- CaRhO6I [P312]: r2SCAN (remark: without LO-TO splitting) highest Γ-point phonon frequency 673 cm^-1
- RbCrS2 [R3m]: SevenNet-l3i5 (machine-learned potential) (remark: without LO-TO splitting) highest Γ-point phonon frequency 293 cm^-1